DFT results

1. amorphous InGaZnO4, O atom (bonded to 2 In and 1 Ga; 3.84 Å from the defect) at an O vacancy (charge +2; the missing O was bonded to 3 In and 1 Zn; nearest metals Zn at 1.7 Å, In at 2.2 Å, In at 2.3 Å, Ga at 3.1 Å and Ga at 3.3 Å): LAK on r²SCAN geometries (remark: such values missed their lab check; a learned potential made the glass; includes a lasting rearrangement of the glass) C_Q(¹⁷O) 4.01 MHz